At the r2SCAN level, H|Si2|H at +0.7% strain with 17×10¹² electrons per cm² shows a Stark shift ΔE$_g$ of -6 meV, a V$_G$ of 2.40 V and a capacitance-equivalent thickness t$_{CET}$ of 1.66 nm.

At the RPBE level, the LaMgSn (101) surface in #62 (remark: on (101), next to La and Mg) shows a RPBE activation energy for N$_2$* dissociation of 0.93 eV.

At the VASP (r²SCAN) level, strained Si (ε = +0.4%) with Al concentration 1×10¹⁵ cm⁻³ shows an impurity ionization energy of 40.0 meV and a freeze-out temp. of 76.1 K.

According to PBE, CsTh$_4$As$_5$ in #166 has an atomic volume of 30.6 A^3/atom.